Simulation summary

Calculations on Cr interstitial at the perfect screw (0°) dislocation in silicon (space group Fd-3m) (Burgers vector 1/2⟨110⟩, line along ⟨110⟩, core structure: glide set, reconstructed with a double period, one defect per 15.4 Å of line) with DFT (r2SCAN) yield a distance from Cr to its nearest atom (in the bulk, charge +1) of 2.47 Å, a Löwdin charge of Cr (in the bulk, charge +1) of 0.72 e and a Hirshfeld moment of Cr (in the bulk, charge +1) of 3.52 μB.

Calculations on the gas-phase dissociative electron attachment e⁻ + Ta(OEt)3 → Ta(OEt)2⁻ + OEt with ωB97M-V//ωB97X-D3(BJ) (remark: not checked against measurements; a ground state's spin is unsure; a structure keeps a stray imaginary mode) yield a thermochemical threshold energy at 0 K of 4.42 eV.

With DFT (r2SCAN), we obtain for a free-standing 1.21 nm diameter [100] nanowire of NbP (space group I41md) (24 atoms per repeat, as Nb12P12) a share of the bulk's bonds lost in the ideal cut (bonds of up to 3.06 Å) of 18 % and a share of undercoordinated atoms in the ideal cut of 50 %.

With r2SCAN with HSE06 band edges, we obtain for the As interstitial in silicon carbodiimide nitride (space group Aea2) (remark: a lower state may be missing) a zero phonon line (hole capture at charge -1) of 2.95 eV, a relaxation energy (hole capture at charge -1) of 1.09 eV, a mean phonon energy (hole capture at charge -1) of 85 meV, a classical barrier to nonradiative capture (hole capture at charge -1) of 0.79 eV and an emission width at 300 K (hole capture at charge -1) of 0.74 eV.

Calculations on a substitutional nitrogen impurity (N_O) in low-density (5.53 g cm⁻³) amorphous InGaZnO4 (at an O site originally bonded to Ga at 1.90 Å, Zn at 2.02 Å, In at 2.11 Å, Zn at 2.12 Å, Fermi level at the conduction band minimum, against ½N2 and ½O2) with HISS (remark: a learned potential made the glass; not checked against measurements, and a related check on crystals missed; a single hole may be bound too weakly; one site in one model) yield a formation energy (charge 0) of 5.14 eV.

With rev-vdW-DF2, we obtain for TaCp(NH)(CO) adsorbed on N-terminated ε-TaN(10-11) a longest C-C bond length within the adsorbate of 1.43 Å, a C-O bond length within the adsorbate of 1.34 Å and a Ta-N bond length within the adsorbate of 2.17 Å.

Calculations on Rh on Hf's site in monoclinic HfO2 (space group P21/c) (net spin 0 μB at charge -3 and 1 μB at charge -4, in a metastable form at charge -3) with DD-r2SCAN (remark: a lower electronic state was found; one charge is never the lowest (negative U); the host also self-traps holes; such values missed their lab check) yield an emission width at 0 K (hole capture at charge -4) of 0.51 eV.

With r2SCAN-D4//ωB97X-D3(BJ), we obtain for the gas-phase dissociative ionization e⁻ + C2F5Br → C2F5⁺ + Br + 2 e⁻ (parent molecule: bromopentafluoroethane) a thermochemical threshold energy at 0 K of 12.14 eV.